Simulation summary

With DFT (PBEsol), we obtain for Hf3TaFe4 (P4/mmm) an E_f of -0.33 eV per atom.
Calculations on Fe13Ge3 (Pm-3m) with DFT (PBEsol) yield a magnetization M of 1.54 Bohr magnetons per atom.
Calculations on TiV2Ta3Ge3 (Amm2) with DFT (PBEsol) yield a longest Ti bond length in the first coordination shell of 3.024 Å.
Calculations on Co2ZrSi2 (I4/mmm) with MS1 yield an E_f of -0.75 eV per atom.
Calculations on Ba3ZnSe4 (R-3c) with evGW@r2SCAN yield an E_onset (α = 10 μm⁻¹) of 3.926 eV, a reflectance at 589 nm of 15.23 %, a n(589 nm) of 2.280, an extinction coefficient k at 589 nm of 0.000, a n(193 nm) of 2.794 and an extinction coefficient k at 193 nm of 1.429.
Calculations on MnRhPdGa (F-43m) with HSE06 hybrid DFT yield a density of states N(E) averaged over approximately E_F ± 0.2 eV of 0.241 states/eV per atom, a spin polarization around the Fermi energy of 39.25 % and a max. atomic spin moment m_s of 4.245 Bohr magnetons.
With rVV10, we obtain for C16H10ZnN4S4 (C2) (remark: doubtful) a conduction-band effective mass of 3.34 m_e.
Calculations on TaMnIr2 (Pmmm) (at a pressure of 8 GPa) with PET-OMat-S (machine-learned potential) (remark: not the ground state) yield a V/N of 14.2 Å³ per atom.
With MACE-MPA-0+D3(BJ) (machine-learned potential), we obtain for In2Al6As6BiSb (Cm) a V/N of 25.8 Å³ per atom.
With DFT (PBEsol), we obtain for Au4MnSe4 (I-42m) a V/N of 22.9 Å³ per atom.
With r2SCAN+D3(BJ), we obtain for SnBiTe3 (P-31m) (remark: doubtful: the gap is so narrow that the bands may be inverted) a conduction-band effective mass of 0.09 m_e.
Calculations on Li2TeS4 (I-42m) with r2SCAN+rVV10 (remark: doubtful: two programs disagree under rev-vdW-DF2) yield a V/N of 23.9 Å³ per atom.